Computed values

low-density a-InGaZnO₄ (ρ = 5.24 g/cm³), O atom (neighbours Ga at 1.85 Å (which has 4 O), Zn at 1.91 Å (3 O), Zn at 2.06 Å (4 O), Zn at 2.08 Å (3 O); 3.04 Å from the defect) at an O vacancy (charge 0; the missing O was bonded to 1 Ga and 3 Zn; nearest metals Ga at 1.6 Å, Zn at 1.7 Å, Zn at 2.5 Å, Zn at 2.6 Å and Zn at 3.7 Å), spectrum broadened by 1 eV, photon energies calibrated using the experimental ZnO peak by r2SCAN with half a core hole (remark: not checked against measurements; a learned potential made the glass) -> O K-edge absorption intensity at the top of peak 1 of 4 (as a cross section) 0.62 Mb, O K-edge absorption cross section at the 2nd of 4 peaks 1.21 Mb, photoabsorption cross-section σ at the 3rd of 4 O K-edge peaks 1.27 Mb, maximum cross-section of the 4th of 4 peaks in the O K-edge absorption spectrum 0.55 Mb
amorphous In-Ga-Zn oxide (In:Ga:Zn = 5:1:3), O atom (neighbours Zn at 1.92 Å (which has 4 O), In at 2.04 Å (6 O), In at 2.06 Å (6 O)), defect-free, quenched sample 4, 1 eV broadening, energy scale calibrated to ZnO's measured peak by LAK with a full core hole on r2SCAN geometries (remark: not checked against measurements; a learned potential made the glass) -> O K-edge absorption intensity at the top of peak 1 of 4 (as a cross section) 0.84 Mb, O K-edge absorption cross section at the 2nd of 4 peaks 0.66 Mb, photoabsorption cross-section σ at the 3rd of 4 O K-edge peaks 0.73 Mb, maximum cross-section of the 4th of 4 peaks in the O K-edge absorption spectrum 0.37 Mb
non-crystalline In–Ga–Zn oxide with [In]:[Ga]:[Zn] = 4:2:3, O atom (of a hydroxyl; neighbours Zn at 1.98 Å (which has 4 O), Zn at 2.05 Å (4 O), Zn at 2.06 Å (4 O); H at 0.989 Å; 0.99 Å from the defect) at interstitial H (charge +1; as a hydroxyl; nearest metals Zn at 2.3 Å, Zn at 2.4 Å, Zn at 2.8 Å, In at 2.9 Å and Zn at 2.9 Å), spectrum broadened by 1 eV, photon energies calibrated using the experimental ZnO peak by r2SCAN with half a core hole (remark: not checked against measurements; a learned potential made the glass) -> maximum cross section σ_max of the sole O K-edge absorption peak 1.46 Mb
amorphous In-Ga-O with In:Ga = 1:1, O atom (neighbours Ga at 1.81 Å (which has 4 O), In at 2.11 Å (6 O), In at 2.16 Å (6 O)), lower-energy rearrangement of defect-free quenched sample 2, with a broadening of 1 eV, photon energies calibrated to the peak measured for ZnO by r2SCAN with a full core hole (remark: not checked against measurements; a learned potential made the glass) -> O K-edge absorption intensity at the top of peak 1 of 2 (as a cross section) 1.06 Mb, O K-edge absorption cross section at the 2nd of 2 peaks 0.79 Mb
amorphous In-Ga-Zn oxide (In:Ga:Zn = 2:1:2), O atom (neighbours Ga at 1.85 Å (which has 4 O), Zn at 1.91 Å (4 O), Zn at 2.05 Å (5 O), Zn at 2.08 Å (5 O)), defect-free, quenched sample 3, 1 eV broadening, energy scale calibrated to ZnO's measured peak by LAK with a full core hole on r2SCAN geometries (remark: not checked against measurements; a learned potential made the glass) -> O K-edge absorption intensity at the top of peak 1 of 2 (as a cross section) 1.60 Mb, O K-edge absorption cross section at the 2nd of 2 peaks 0.51 Mb
amorphous Ga2O3, O atom (neighbours Ga at 1.84 Å (which has 5 O), Ga at 1.86 Å (4 O), Ga at 1.97 Å (6 O)), defect-free, quenched sample 3, 1 eV broadening, energy scale calibrated to ZnO's measured peak by r2SCAN with half a core hole (remark: not checked against measurements; a learned potential made the glass) -> O K-edge absorption intensity at the top of peak 1 of 2 (as a cross section) 1.19 Mb, O K-edge absorption cross section at the 2nd of 2 peaks 1.11 Mb
non-crystalline In–Ga–Zn oxide with [In]:[Ga]:[Zn] = 1:1:4, O atom (neighbours Zn at 1.96 Å (which has 4 O), In at 2.07 Å (5 O), In at 2.08 Å (5 O)), defect-free, melt-quenched sample 4, broadened by 1 eV, energy scale aligned to the experimental peak of ZnO by r2SCAN with a full core hole (remark: not checked against measurements; a learned potential made the glass) -> O K-edge absorption intensity at the top of peak 1 of 4 (as a cross section) 0.76 Mb, O K-edge absorption cross section at the 2nd of 4 peaks 0.98 Mb, photoabsorption cross-section σ at the 3rd of 4 O K-edge peaks 0.51 Mb, maximum cross-section of the 4th of 4 peaks in the O K-edge absorption spectrum 0.39 Mb
amorphous In-Zn-O with In:Zn = 1:1, O atom (neighbours Zn at 1.93 Å (which has 4 O), Zn at 1.97 Å (3 O), In at 2.18 Å (5 O), In at 2.34 Å (5 O); 2.77 Å from the defect) at an O vacancy (charge 0; the missing O was bonded to 2 In and 1 Zn; nearest metals Zn at 1.7 Å, In at 1.7 Å, In at 2.1 Å, In at 3.2 Å and In at 3.4 Å), spectrum broadened by 1 eV, photon energies calibrated using the experimental ZnO peak by LAK with a full core hole on r2SCAN geometries (remark: not checked against measurements; a learned potential made the glass) -> O K-edge absorption intensity at the top of peak 1 of 4 (as a cross section) 0.89 Mb, O K-edge absorption cross section at the 2nd of 4 peaks 0.68 Mb, photoabsorption cross-section σ at the 3rd of 4 O K-edge peaks 0.79 Mb, maximum cross-section of the 4th of 4 peaks in the O K-edge absorption spectrum 0.52 Mb
amorphous In-Ga oxide (In:Ga = 3:1), O atom (neighbours In at 2.14 Å (which has 6 O), In at 2.19 Å (6 O), In at 2.19 Å (6 O), In at 2.35 Å (6 O)), defect-free, quenched sample 4, 1 eV broadening, energy scale calibrated to ZnO's measured peak by LAK with a full core hole on r2SCAN geometries (remark: not checked against measurements; a learned potential made the glass) -> O K-edge absorption intensity at the top of peak 1 of 3 (as a cross section) 1.03 Mb, O K-edge absorption cross section at the 2nd of 3 peaks 0.73 Mb, photoabsorption cross-section σ at the 3rd of 3 O K-edge peaks 0.85 Mb
non-crystalline In–Ga–Zn oxide with [In]:[Ga]:[Zn] = 1:3:6, O atom (of a hydroxyl; neighbours Ga at 1.89 Å (which has 4 O), Zn at 2.06 Å (4 O); H at 0.965 Å; 0.97 Å from the defect) at interstitial H (charge +1; as a hydroxyl; nearest metals Ga at 2.4 Å, Zn at 2.6 Å, Zn at 2.7 Å, Zn at 2.8 Å and Ga at 3.2 Å), spectrum broadened by 1 eV, photon energies calibrated using the experimental ZnO peak by LAK with a full core hole on r2SCAN geometries (remark: not checked against measurements; a learned potential made the glass) -> O K-edge absorption intensity at the top of peak 1 of 4 (as a cross section) 0.96 Mb, O K-edge absorption cross section at the 2nd of 4 peaks 1.03 Mb, photoabsorption cross-section σ at the 3rd of 4 O K-edge peaks 0.64 Mb, maximum cross-section of the 4th of 4 peaks in the O K-edge absorption spectrum 0.44 Mb
non-crystalline In–Ga–Zn oxide with [In]:[Ga]:[Zn] = 5:1:6, O atom (neighbours In at 2.13 Å (which has 6 O), In at 2.17 Å (5 O), In at 2.18 Å (5 O), In at 2.23 Å (6 O)), defect-free, melt-quenched sample 1, broadened by 1 eV, energy scale aligned to the experimental peak of ZnO by LAK with a full core hole on r2SCAN geometries (remark: not checked against measurements; a learned potential made the glass) -> O K-edge absorption intensity at the top of peak 1 of 2 (as a cross section) 0.95 Mb, O K-edge absorption cross section at the 2nd of 2 peaks 0.89 Mb